{"formula": "H-terminated Si(111) (one H per surface Si atom)", "case": "etch step (*Si)SiBr3 + H2O(g) → *SiH + SiBr3(OH)(g) (H2O breaking the last Si-Si back bond), simulation box with 1.15 nm² in-plane area", "xc": "transition-state theory on rev-vdW-DF2//r²SCAN+rVV10", "remark": "r2SCAN+rVV10 missed its lab check on barriers", "log10 of the rate of crossing the barrier in s⁻¹ (from the gas at 1 Torr, per free site, 25 °C)": -24.2, "log10 of the rate of crossing the barrier in s⁻¹ (from the gas at 1 Torr, per free site, 250 °C)": -12.8, "log10 of the rate of crossing the barrier in s⁻¹ (from the gas at 1 Torr, per free site, 600 °C)": -6.7, "log10 of the rate constant of crossing the barrier in s⁻¹ (from the adsorbed state, 25 °C)": -18.4, "log10 of the rate constant of crossing the barrier in s⁻¹ (from the adsorbed state, 250 °C)": -6.1}
{"formula": "SiOCH, modeled as methylated amorphous SiO2 with 2.8 Si-CH3 and 1.4 OH per nm²", "case": "trichloro(cyclopentadienyl)hafnium adsorbed, 1.45 nm² of surface per supercell", "xc": "HSE06-D3(BJ)//r²SCAN+rVV10", "remark": "not checked against measurements; one patch of a glass that a learned potential made; the slab may have a lower form", "molecular adsorption energy (negative if bound) [eV]": -0.90}
{"formula": "Si0.5Ge0.5(100) (2×1) reconstruction with one H on each atom of the dimers", "case": "etch step (*Ge)(*GeH)(*Si)SiH + HF(g) + H2O(g) → (*Ge)(*GeH)(*Si)SiF + H2(g) + H2O(g) (HF replacing H, with H2O as the proton's relay), 1.22 nm² cell, Si site starting with bonds of 1.49 Å to H, 2.36 Å to another Si, and 2.40 and 2.45 Å to Ge", "xc": "r²SCAN+rVV10", "remark": "not checked against measurements; one random arrangement of the alloy", "co-adsorption energy of both molecules before reaction (negative if bound) [eV]": -0.80, "reaction energy (from the separated reactants to the separated products) [eV]": -1.04, "reaction energy (from the separated reactants to the adsorbed products, before desorption) [eV]": -1.43, "desorption energy of both gaseous products [eV]": 0.39}
{"formula": "amorphous indium zinc oxide with an atomic In:Zn ratio of 5:1", "case": "O atom (bonded to 4 In; 3.09 Å from the defect) at interstitial H (charge +1; as a hydroxyl; nearest metals In at 2.6 Å, In at 2.7 Å, In at 2.9 Å, In at 3.0 Å and In at 3.2 Å)", "xc": "HSE06 on r²SCAN geometries", "remark": "such values missed their lab check; a learned potential made the glass", "quadrupole coupling C_Q of ¹⁷O [MHz]": 2.48}